First-principles data

Crystal	Space group	Theory	Volume [Å³/atom]
C₇Sc₅Tc₂	Cmmm	DFT-r2SCAN	12.2